Task: estimate the r²SCAN+SOC result for a neutral Nb-on-Mo antisite in Nb3WMo2 [Cmmm] (24-atom cell).
Answer: density of states within about 0.4 eV of the Fermi energy 0.736 states/eV per atom